Relaxed structures from a DFT study of an extra F atom in amorphous W36Si14N50

They can include metastable forms, forms that only their symmetry keeps from distorting, and reference structures, such as a clean host or a free molecule. Many lattices were held, and may come from another functional. Learned potentials proposed many of the starting structures, and made any amorphous part.

A cell of the glass after its guest was taken out (56 N, 16 Si and 40 W atoms), relaxed in r2SCAN:
112
Lattice="11.1894 -0.1952 -0.0939 -0.1987 10.7981 0.0193 -0.0931 0.0174 11.0922" pbc="T T T"
W 9.085 2.63 0.071
N 2.626 7.914 0.072
N 5.16 1.985 0.239
Si 2.604 9.621 0.477
W 10.555 5.177 0.616
W 8.895 7.473 0.683
N 6.389 4.636 0.888
W 1.53 3.82 0.965
N 4.203 10.081 0.981
N 3.109 5.164 1.08
N 10.702 3.091 1.179
Si 6.053 3.004 1.3
N 9.678 9.171 1.272
Si 4.327 6.401 1.401
N 1.351 9.949 1.544
Si 8.736 10.605 1.461
N 7.58 2.214 1.626
N 10.59 6.782 1.858
W 1.753 6.587 1.999
N 7.478 7 2.018
N 7.232 10.07 2.226
W 0.116 8.865 2.264
W 5.331 10.223 2.51
W 9.213 2.973 2.633
N 9.475 0.798 2.784
N 5.321 3.578 2.833
N 1.932 3.16 2.901
W 6.417 5.485 2.868
W 3.518 4.543 3.074
W 9.072 6.07 3.079
W 0.31 4.457 3.218
N 5.39 1.011 3.358
N 8.058 4.335 3.35
W 7.506 1.034 3.58
N 2.057 7.669 3.761
W 7.144 8.42 3.91
N 4.994 9.025 3.947
W 4.033 6.909 3.97
N -0.058 9.366 4.145
N 5.995 6.776 4.321
N 10.727 5.762 4.401
N 10.195 3.108 4.526
W 5.452 2.624 4.648
W 9.334 10.353 4.61
W 2.218 3.337 4.918
Si 1.438 8.851 4.857
N 7.295 10.186 4.92
W 1.617 5.934 4.966
W 9.891 7.557 5.073
Si 10.72 1.558 5.161
N 2.686 9.966 5.204
N 1.211 1.555 5.294
W 8.162 3.208 5.268
N 6.495 4.254 5.301
N 3.764 1.856 5.367
W 7.467 6.142 5.527
Si 4.337 9.435 5.521
Si 3.84 5.031 5.745
Si 2.602 0.691 5.806
N 4.142 7.825 6.112
W 10.067 4.89 6.15
N 0.995 7.839 6.186
W 7.106 0.937 6.3
N 0.851 4.304 6.285
N 9.841 9.328 6.273
W 7.866 8.744 6.464
N 5.11 10.429 6.653
N 8.61 2.09 7.013
Si 5.433 7.023 7.052
W 9.853 0.367 7.236
W 3.755 2.821 7.199
W 5.823 4.46 7.224
N 8.067 5.107 7.287
N 5.94 2.284 7.444
W 0.945 2.394 7.353
N 2.454 0.871 7.534
N 10.724 6.23 7.613
W 2.577 7.523 7.615
W 10.636 8.218 7.687
N 6.223 8.334 8.028
N 7.847 10.503 8.023
N 8.744 7.746 8.154
W 0.678 4.935 8.33
W 3.632 5.336 8.323
Si 5.119 9.791 8.265
W 9.712 2.951 8.43
N 2.348 3.71 8.508
N 3.813 8.702 8.741
W 9.189 5.709 8.788
W 1.085 10.502 8.785
N 1.114 8.413 8.883
N 10.187 10.04 8.996
Si 7.416 7.869 9.228
W 5.287 2.45 9.258
N 5.546 0.231 9.42
N 5.397 4.478 9.413
W 2.548 1.915 9.469
Si 8.488 10.239 9.637
W 10.881 1.178 9.814
Si 3.752 7.439 9.941
N 9.025 4.128 10.001
N 7.535 6.372 10.059
N 2.61 10.733 10.229
W 0.973 6.914 10.314
N 0.757 4.919 10.383
N 10.197 6.864 10.372
N 7.794 8.932 10.47
Si 6.112 5.547 10.583
Si 4.507 0.46 10.747
N 9.002 0.587 10.921
N 1.208 2.296 10.88
N 5.006 6.87 10.99

A cell of the glass with one added F atom (1 F, 56 N, 16 Si and 40 W atoms), relaxed in r2SCAN:
113
Lattice="10.8911 -0.09 -0.0372 -0.0895 11.0864 0.0678 -0.0329 0.0696 11.2169" pbc="T T T"
Si 3.898 3.752 0.202
W 0.967 4.429 0.412
N 1.326 1.034 0.507
W 8.311 6.248 0.521
Si 5.682 0.235 0.619
W 5.966 8.063 0.831
N 10.616 5.787 0.88
N 4.023 0.13 1.021
N 4.557 6.468 0.953
W 0.017 2.261 1.072
N 8.82 2.79 1.228
N 6.485 9.94 1.196
N 2.584 4.312 1.329
W 0.288 7.953 1.334
N 5.16 3.82 1.396
N 6.341 1.465 1.559
W 8.464 9.601 1.635
Si 9.547 4.459 1.672
W 6.15 5.564 1.783
N 9.199 7.689 1.816
N 1.973 7.563 1.87
N 0.055 9.974 2.017
Si 7.857 1.756 2.262
N 8.669 0.302 2.572
W 3.812 7.523 2.616
N 3.372 2.192 2.8
W 5.272 2.605 2.848
N 5.919 7.365 2.76
W 3.799 0.16 2.948
N 0.414 1.792 2.962
W 1.785 3.163 3.081
W 7.848 7.125 3.227
Si 0.473 0.018 3.268
N 3.772 9.247 3.311
N 7.3 2.627 3.614
Si 10.293 4.973 3.759
N 7.889 8.969 3.804
N 6.842 5.341 3.939
N 2.014 10.972 3.889
N 1.156 4.907 4.006
N 3.846 6.165 3.988
N 9.693 6.569 4.208
N 10.174 10.404 4.5
W 8.098 10.71 4.521
N 4.853 3.678 4.557
Si 5.62 0.042 4.651
Si 7.74 3.869 4.707
Si 5.214 5.342 4.682
N 0.885 8.333 4.824
W 9.7 8.446 4.841
N 9.386 4.212 4.984
W 2.187 6.74 5.06
N 2.344 2.652 5.249
W 2.53 9.461 5.164
F 10.689 1.552 5.496
Si 4.078 2.751 5.75
N 3.75 7.961 5.782
N 5.257 1.359 5.914
N 5.999 9.772 6.008
W 1.193 4.23 6.121
N 7.969 0.645 6.25
N 7.17 3.514 6.349
N 5.403 5.892 6.327
W 10.045 5.928 6.253
N 1.067 10.477 6.513
W 9.859 10.807 6.454
N 2.667 5.464 6.579
Si 6.768 1.857 6.778
W 5.585 7.937 6.825
W 1.406 1.622 6.891
W 0.575 8.459 6.895
Si 8.21 7.672 6.968
W 4.368 10.767 7.085
N 4.191 3.424 7.343
W 7.045 5.246 7.341
W 7.422 9.994 7.468
N 10.47 4.448 7.592
N 3.102 1.067 7.722
W 3.117 8.027 7.694
N 10.55 1.083 7.895
W 4.197 5.359 7.952
W 1.359 5.678 8.183
N 10.743 7.015 8.156
W 2.143 10.274 8.255
W 0.15 3.005 8.593
W 2.814 3.056 8.666
W 9.135 5.811 8.793
N 8.102 0.295 9.012
Si 6.685 1.343 9.093
W 9.943 8.752 9.173
W 5.085 9.4 9.194
Si 9.834 0.392 9.315
N 2.685 6.822 9.274
W 7.063 7.575 9.374
W 6.566 4.812 9.701
N 1.4 4.273 9.779
N 6.985 2.739 10.034
N 4.516 4.725 10.01
N 5.783 0.186 10.097
N 8.936 7.31 10.085
N 9.903 2.027 10.198
W 4.539 6.807 10.164
N 2.239 10.71 10.182
W 2.393 8.664 10.325
N 8.621 4.653 10.371
N 3.481 2.377 10.524
W 7.44 9.973 10.489
N 0.46 8.272 10.623
Si 8.521 2.958 10.697
N 4.241 8.79 11
Si 2.878 0.918 11.141
N 9.323 9.916 11.104
W 0.433 10.35 11.237

A cell of the glass with one added F atom (1 F, 56 N, 16 Si and 40 W atoms), relaxed in r2SCAN:
113
Lattice="10.8911 -0.09 -0.0372 -0.0895 11.0864 0.0678 -0.0329 0.0696 11.2169" pbc="T T T"
Si 3.945 3.695 0.123
N 1.329 1.121 0.334
W 0.957 4.43 0.285
Si 5.655 0.212 0.631
W 8.283 6.323 0.623
N 10.677 5.834 0.822
W 10.855 2.193 0.884
W 5.977 8.033 0.889
N 3.994 0.108 1.034
N 4.565 6.451 1.01
N 8.779 2.783 1.196
N 2.583 4.236 1.189
N 6.467 9.922 1.221
W 0.288 8.023 1.258
N 5.158 3.798 1.37
N 2.103 7.758 1.48
N 6.317 1.444 1.55
Si 9.576 4.479 1.6
W 8.451 9.573 1.665
W 6.127 5.529 1.835
N 9.275 7.707 1.922
N 0.066 9.999 1.978
Si 7.842 1.727 2.241
N 8.618 0.259 2.601
W 3.794 7.509 2.681
N 0.382 1.726 2.809
N 3.387 2.142 2.775
W 5.267 2.608 2.844
W 1.754 3.087 2.824
N 5.924 7.335 2.806
W 3.786 0.12 2.979
W 7.871 7.042 3.272
N 3.817 9.237 3.29
Si 0.361 11.088 3.323
N 7.266 2.582 3.593
Si 10.279 4.853 3.709
N 1.111 4.619 3.872
N 6.887 5.284 3.943
N 7.91 8.893 3.863
N 1.988 10.929 3.904
N 3.944 6.161 4.079
N 9.779 6.435 4.303
N 4.846 3.66 4.541
N 10.171 10.336 4.496
W 8.082 10.636 4.548
Si 5.621 0.011 4.673
Si 7.722 3.781 4.718
Si 5.303 5.3 4.74
W 9.766 8.345 4.843
N 9.381 4.079 4.932
N 0.925 8.298 4.877
W 2.415 6.9 5.122
N 2.42 2.502 5.239
W 2.527 9.551 5.298
F 10.743 1.519 5.397
Si 4.109 2.7 5.742
N 5.25 1.313 5.925
W 1.444 4.265 5.895
N 3.838 8.046 5.92
N 6.014 9.783 6.096
N 7.963 0.635 6.254
N 7.064 3.476 6.284
W 10.159 5.56 6.274
N 5.613 5.889 6.35
W 9.85 10.841 6.44
N 2.845 5.438 6.526
N 1.043 10.49 6.573
Si 6.765 1.86 6.774
W 1.389 1.705 6.884
W 5.673 7.93 6.902
W 0.526 8.429 6.931
Si 8.416 7.757 7.062
W 4.3 10.761 7.077
N 4.223 3.362 7.354
W 7.283 5.243 7.412
W 7.447 10.027 7.531
N 9.198 4.365 7.635
N 3.05 1.039 7.76
N 10.46 1.284 7.781
W 4.373 5.308 7.922
W 3.172 7.985 7.872
W 10.809 3.342 8.24
W 1.532 5.676 8.162
N 0.031 7.06 8.251
W 2.091 10.224 8.301
W 2.804 3.007 8.604
W 9.384 5.94 8.944
N 8.135 0.339 9.079
Si 6.686 1.37 9.111
W 9.839 8.741 9.111
Si 9.865 0.708 9.302
W 5.044 9.364 9.251
W 7.011 7.576 9.438
N 1.336 4.14 9.636
N 2.532 6.954 9.577
W 6.565 4.883 9.695
N 9.875 2.344 10.044
N 6.948 2.791 10.024
N 4.522 4.727 9.987
N 5.759 0.196 10.102
W 4.492 6.786 10.203
N 8.86 7.402 10.19
N 2.254 10.623 10.218
N 3.536 2.324 10.438
N 8.535 4.791 10.484
W 7.4 9.992 10.509
N 0.348 8.488 10.582
W 2.413 8.628 10.609
Si 8.461 3.081 10.683
Si 2.905 0.885 11.094
N 4.308 8.78 11.077
N 9.247 9.973 11.118
W 0.279 10.525 11.196

A cell of the glass with one added F atom (1 F, 56 N, 16 Si and 40 W atoms), relaxed in r2SCAN:
113
Lattice="11.0828 0.0322 0.0077 0.0315 11.0505 0.2128 0.0073 0.2096 10.8461" pbc="T T T"
N 4.564 7.947 0.178
N 4.125 4.079 0.339
Si 1.689 0.347 0.404
N 9.281 6.506 0.42
Si 4.656 0.432 0.538
Si 1.593 5.994 0.515
N 3.228 10.562 0.795
N 9.944 1.85 0.88
W 3.949 6.084 0.914
Si 7.662 6.578 0.934
Si 7.298 9.582 0.851
N 7.141 1.769 0.976
N 1.904 1.998 0.988
W 8.511 3.374 0.964
N 5.722 10.21 1.228
W 5.895 3.412 1.44
N 8.689 10.413 1.4
N 10.141 4.432 1.558
N 10.471 8.296 1.654
N 0.508 10.718 1.71
N 4.649 1.641 1.807
W 0.468 3.086 1.798
N 7.431 8.096 1.812
N 7.457 5.074 1.872
W 4.209 9.025 1.909
W 3.083 3.248 1.954
N 2.815 7.496 1.997
W 10.567 6.318 2.316
W 8.248 1.071 2.48
W 1.194 8.702 2.543
Si 4.811 4.998 2.971
W 9.27 9.012 2.966
Si 0.162 0.279 3.117
Si 5.556 0.997 3.213
Si 8.28 5.706 3.305
N 0.311 1.963 3.387
N 6.604 2.387 3.36
W 2.322 6.005 3.36
N 6.912 10.849 3.501
N 9.667 10.841 3.719
N 3.112 2.654 3.815
N 4.672 8.597 3.76
N 0.533 5.325 3.925
W 6.903 8.759 3.898
N 1.312 10.245 4.067
N 7.158 6.676 4.283
N 1.884 7.915 4.347
N 4.477 0.224 4.36
W 1.327 3.336 4.379
N 8.466 4.46 4.486
W 4.992 6.746 4.512
W 8.133 2.546 4.741
W 3.042 9.496 4.732
N 3.209 5.641 5.122
W 0.066 8.818 5.175
W 10.228 5.208 5.314
W 3.515 1.764 5.44
W 8.294 10.603 5.352
W 8.796 7.684 5.46
N 9.365 1.379 5.709
N 6.875 1.01 5.799
N 6.435 9.494 5.934
W 7.116 5.226 5.987
N 10.596 7.088 5.977
Si 5.552 10.976 5.993
W 5.98 2.979 6.221
Si 1.279 1.68 6.323
N 0.737 4.298 6.306
N 5.724 6.653 6.42
N 3.488 8.959 6.468
N 4.034 3.283 6.679
W 4.112 5.318 6.711
W 10.252 2.833 6.833
W 10.62 11.027 6.905
N 4.407 0.422 6.98
N 0.838 9.564 6.975
Si 6.409 8.157 7.067
W 2.525 10.759 7.319
N 8.648 10.607 7.499
W 8.079 1.525 7.565
N 8.096 8.005 7.581
W 9.401 6.152 7.74
N 7.62 5.307 7.928
N 6.252 2.528 8.008
Si 3.653 8.184 7.998
N 3.372 6.503 8.141
W 1.079 4.046 8.229
W 4.075 1.909 8.337
N 5.335 8.407 8.361
N 10.082 4.31 8.483
Si 8.461 9.36 8.739
F 5.285 4.985 8.83
W 0.975 1.374 8.86
N 2.571 2.9 8.96
N 10.559 6.974 8.971
N 2.749 9.267 8.981
W 0.759 9.911 9.165
W 3.178 4.929 9.436
Si 6.81 5.315 9.397
N 8.521 0.984 9.581
W 9.773 2.618 9.596
N 9.89 9.474 9.707
N 5.049 1.355 9.903
W 6.947 2.147 9.86
Si 5.92 8.223 9.922
N 1.303 5.008 10.032
N 7.22 9.364 10.009
W 10.393 5.29 10.365
N 6.648 6.704 10.353
N 6.958 4.054 10.501
W 10.942 7.945 10.699
W 2.514 8.658 10.888
W 10.208 11.23 10.882

A cell of the glass with one added F atom (1 F, 56 N, 16 Si and 40 W atoms), relaxed in r2SCAN:
113
Lattice="11.0828 0.0322 0.0077 0.0315 11.0505 0.2128 0.0073 0.2096 10.8461" pbc="T T T"
Si 1.49 5.693 0.158
N 4.514 7.813 0.221
Si 1.695 0.416 0.442
N 4.28 3.75 0.409
N 9.246 6.516 0.53
Si 4.702 0.486 0.65
Si 7.249 9.602 0.847
N 9.922 1.905 0.881
Si 7.604 6.601 0.902
N 7.156 1.796 0.97
N 1.882 2.057 0.985
W 8.483 3.448 0.963
N 3.238 10.737 0.993
W 3.688 5.84 1.091
N 5.691 10.194 1.25
N 8.649 10.452 1.381
W 5.925 3.425 1.517
W 0.446 3.195 1.727
N 10.017 4.484 1.683
N 10.465 8.336 1.676
W 4.012 9.057 1.74
N 0.48 10.745 1.672
N 7.403 8.119 1.81
N 4.701 1.681 1.898
N 7.383 5.128 1.882
W 3.071 3.253 1.991
N 2.754 7.481 1.982
W 10.448 6.355 2.379
W 8.267 1.112 2.465
W 1.199 8.699 2.521
Si 4.927 5.012 3.038
W 9.207 9.034 2.96
Si 0.132 0.316 3.067
Si 5.591 1.026 3.264
N 0.25 1.996 3.311
Si 8.224 5.758 3.31
N 6.66 2.401 3.379
W 2.268 6.061 3.424
N 6.928 10.879 3.517
N 4.649 8.629 3.636
N 9.656 10.843 3.718
N 3.049 2.684 3.845
N 0.485 5.34 3.893
W 6.878 8.802 3.87
N 1.279 10.279 4.028
W 1.239 3.349 4.336
N 7.123 6.737 4.3
N 1.901 7.966 4.343
N 4.489 0.254 4.37
N 8.389 4.497 4.467
W 4.943 6.808 4.516
W 3.04 9.61 4.631
W 8.132 2.592 4.808
N 3.24 5.609 5.09
W 0.064 8.87 5.172
W 10.155 5.23 5.306
W 8.291 10.648 5.352
W 3.477 1.755 5.454
W 8.811 7.718 5.456
N 6.858 0.999 5.821
N 9.334 1.389 5.774
N 10.609 7.113 5.919
N 6.445 9.499 5.928
W 7.058 5.265 5.968
Si 5.535 10.965 6.006
W 5.968 2.954 6.22
N 0.709 4.325 6.203
Si 1.198 1.716 6.287
N 5.719 6.733 6.4
N 3.574 9.172 6.371
N 3.99 3.277 6.672
W 4.239 5.252 6.699
W 10.235 2.898 6.855
W 10.605 11.015 6.941
N 4.423 0.47 6.992
N 0.871 9.571 6.991
Si 6.41 8.18 7.083
W 2.498 10.883 7.299
N 8.641 10.61 7.532
W 8.065 1.526 7.58
F 3.093 6.945 7.571
N 8.077 8.024 7.59
W 9.299 6.13 7.732
N 7.556 5.3 7.927
Si 3.675 8.446 7.881
N 6.247 2.544 8.015
W 1.242 4.018 8.045
W 4.147 1.868 8.418
N 5.29 8.395 8.367
N 10.264 4.332 8.501
N 4.931 5.288 8.701
Si 8.435 9.359 8.771
W 1.014 1.336 8.858
N 2.538 2.777 9.002
N 10.37 6.934 9.032
N 2.714 9.233 9.018
W 0.739 9.867 9.117
Si 6.541 5.339 9.329
N 1.683 5.385 9.337
N 8.524 1.031 9.586
W 9.843 2.639 9.636
W 3.484 4.507 9.582
N 9.861 9.469 9.753
W 6.951 2.184 9.862
N 5.082 1.305 9.964
Si 5.863 8.199 9.953
N 7.158 9.39 10.004
N 6.706 6.743 10.283
W 10.355 5.288 10.412
N 6.897 4.088 10.464
W 10.878 7.923 10.734
W 2.419 8.265 10.762
W 10.185 11.25 10.873

A cell of the glass after its guest was taken out (56 N, 16 Si and 40 W atoms), relaxed in r2SCAN:
112
Lattice="11.0828 0.0322 0.0077 0.0315 11.0505 0.2128 0.0073 0.2096 10.8461" pbc="T T T"
N 4.532 7.826 0.192
N 4.283 3.801 0.433
Si 1.508 5.666 0.37
Si 1.705 0.442 0.452
N 9.278 6.467 0.465
Si 4.719 0.504 0.643
Si 7.262 9.602 0.838
N 9.937 1.906 0.854
W 8.48 3.422 0.931
Si 7.635 6.594 0.876
N 7.147 1.794 0.973
W 3.784 5.9 1.026
N 3.251 10.759 0.996
N 1.897 2.068 1.05
N 5.702 10.202 1.228
N 8.66 10.462 1.385
W 5.931 3.438 1.518
N 10.019 4.447 1.614
N 10.454 8.3 1.688
W 4.008 9.069 1.696
N 0.497 10.738 1.675
W 0.49 3.228 1.782
N 7.441 8.112 1.79
N 4.712 1.691 1.903
N 7.414 5.124 1.865
W 3.105 3.263 2.039
N 2.768 7.478 1.959
W 10.526 6.275 2.288
W 8.285 1.137 2.47
W 1.207 8.686 2.498
W 9.228 9.065 2.952
Si 0.159 0.317 3.076
Si 4.85 5 3.067
Si 5.595 1.036 3.277
N 0.279 2.002 3.337
Si 8.221 5.761 3.303
N 6.667 2.412 3.387
W 2.264 6.031 3.375
N 6.936 10.894 3.518
N 4.665 8.664 3.605
N 9.662 10.879 3.707
N 3.081 2.675 3.893
N 0.463 5.302 3.902
W 6.895 8.818 3.865
N 1.297 10.263 4.029
N 7.112 6.754 4.281
N 1.884 7.942 4.299
N 4.502 0.285 4.407
W 1.28 3.339 4.391
N 8.383 4.513 4.483
W 4.911 6.834 4.492
W 3.069 9.562 4.628
W 8.098 2.605 4.831
N 3.17 5.701 5.141
W 0.054 8.857 5.14
W 10.163 5.235 5.299
W 8.29 10.682 5.351
W 3.501 1.782 5.521
W 8.799 7.753 5.488
N 6.851 1.065 5.832
N 9.337 1.408 5.767
N 10.597 7.099 5.901
N 6.453 9.538 5.92
W 7.04 5.321 5.959
Si 5.549 11.005 6.031
N 0.704 4.33 6.21
Si 1.229 1.646 6.306
W 5.909 3.034 6.279
N 5.701 6.78 6.387
N 3.52 9.077 6.353
W 10.288 2.877 6.847
N 3.968 3.346 6.764
W 4.12 5.476 6.767
W 10.614 11.002 6.93
N 4.425 0.428 7.042
N 0.869 9.557 6.956
Si 6.4 8.231 7.087
W 2.541 10.791 7.339
N 8.642 10.639 7.532
W 8.069 1.55 7.582
N 8.082 8.053 7.584
W 9.288 6.15 7.737
Si 3.649 7.994 7.731
N 7.529 5.316 7.92
N 6.244 2.561 8.03
W 1.251 4.05 8.078
N 5.268 8.416 8.341
W 4.078 1.891 8.424
N 10.235 4.33 8.445
N 4.89 5.285 8.75
Si 8.442 9.383 8.77
W 1.029 1.267 8.909
N 2.681 8.977 8.877
N 2.489 2.793 9.048
N 10.412 6.954 8.993
W 0.749 9.741 9.052
Si 6.52 5.34 9.33
N 1.485 5.347 9.488
N 8.528 1.024 9.591
W 9.806 2.64 9.593
W 3.406 4.578 9.63
N 9.874 9.475 9.758
W 6.948 2.178 9.867
Si 5.867 8.214 9.903
N 5.069 1.352 9.958
N 7.169 9.396 9.992
N 6.706 6.751 10.275
W 10.43 5.253 10.364
N 6.883 4.088 10.463
W 10.895 7.907 10.742
W 2.437 8.224 10.696
W 10.217 11.258 10.855

A cell of the glass with one added F atom (1 F, 56 N, 16 Si and 40 W atoms), relaxed in r2SCAN:
113
Lattice="11.0828 0.0322 0.0077 0.0315 11.0505 0.2128 0.0073 0.2096 10.8461" pbc="T T T"
N 4.294 3.971 0.32
Si 1.716 0.42 0.438
Si 1.793 5.777 0.539
Si 4.74 0.544 0.632
N 9.912 1.863 0.78
W 8.56 3.369 0.813
W 4.178 6.082 0.81
Si 7.3 6.55 0.884
Si 7.277 9.55 0.865
N 7.169 1.791 0.976
N 1.887 2.086 1.006
N 3.277 10.809 1.066
N 10.127 4.597 1.171
N 5.744 10.256 1.231
W 5.941 3.488 1.472
N 8.727 10.306 1.458
N 10.502 7.952 1.6
N 0.489 10.689 1.645
W 0.437 3.13 1.731
N 7.518 5.1 1.805
N 7.34 8.036 1.791
W 4.038 9.132 1.76
N 4.719 1.775 1.863
W 3.104 3.363 1.938
N 2.902 7.45 1.905
W 10.995 6.012 2.245
W 8.324 1.077 2.399
W 1.269 8.666 2.481
W 9.274 8.797 2.924
Si 0.159 0.28 3.038
Si 4.797 5.079 2.972
Si 5.632 1.063 3.233
N 0.214 1.982 3.302
Si 8.015 5.666 3.331
N 6.693 2.445 3.358
W 2.396 6.115 3.421
N 9.415 6.665 3.529
N 6.971 10.892 3.494
N 4.658 8.685 3.651
N 3.032 2.712 3.804
N 9.806 10.548 3.821
W 6.852 8.816 3.863
N 1.356 10.288 3.975
N 0.69 5.444 4.055
N 6.982 6.697 4.249
N 4.507 0.285 4.338
N 1.961 7.979 4.284
W 1.237 3.386 4.358
N 8.436 4.479 4.469
W 4.921 6.874 4.507
W 8.187 2.527 4.746
W 3.067 9.573 4.676
W 11.064 9.15 5.145
N 3.277 5.704 5.195
W 10.184 5.337 5.296
W 8.698 7.667 5.346
W 8.307 10.573 5.332
W 3.496 1.8 5.407
N 9.387 1.311 5.693
N 6.909 1.021 5.758
N 10.534 7.35 5.898
N 6.418 9.548 5.916
W 7.072 5.237 5.997
Si 5.555 11.028 5.983
W 5.998 2.965 6.203
Si 1.274 1.731 6.341
N 0.621 4.349 6.302
N 5.7 6.705 6.405
N 3.469 8.989 6.408
N 4.047 3.278 6.619
W 10.243 2.888 6.69
W 4.215 5.311 6.757
N 4.424 0.479 6.973
Si 6.408 8.204 7.031
N 0.838 9.565 7.049
W 10.645 11.081 6.97
W 2.526 10.817 7.299
N 8.655 10.565 7.5
W 8.074 1.476 7.556
N 8.066 7.999 7.57
W 9.191 6.054 7.683
Si 3.638 8.169 7.922
N 6.277 2.519 7.992
N 7.397 5.338 7.97
N 3.411 6.48 8.132
W 1.048 3.977 8.27
N 9.881 4.242 8.301
N 5.306 8.474 8.3
W 4.132 1.939 8.38
Si 8.476 9.304 8.739
N 2.761 9.252 8.944
W 1.071 1.312 8.953
N 2.605 2.885 8.995
N 10.392 6.847 8.991
W 0.79 9.823 9.129
W 3.547 4.735 9.311
Si 6.197 5.156 9.277
W 9.794 2.549 9.47
N 8.521 0.929 9.571
N 9.915 9.395 9.727
W 6.965 2.131 9.838
N 5.07 1.344 9.93
Si 5.839 8.255 9.864
N 1.507 4.951 10.002
W 10.633 5.141 10.017
N 7.233 9.266 10.017
N 6.923 4.056 10.436
N 6.2 6.594 10.396
W 11.021 7.804 10.634
W 2.465 8.377 10.716
W 10.205 11.169 10.828
F 8.682 6.847 10.856
N 4.531 8.276 10.983
